DFT results

r²SCAN, on the structure from HSEsol run on MgAl2S4 (Fd-3m) finished: electronic contribution to the dielectric constant (r2SCAN) = 5.09
r²SCAN, on the structure from r²SCAN+rVV10 run on (Se2S6)(I2) (C2/c) finished: electronic contribution to the dielectric constant (r2SCAN) = 5.90
r²SCAN, on the structure from r²SCAN run on MgAu(CN)3 (P21/m) finished: electronic contribution to the dielectric constant (r2SCAN) = 3.45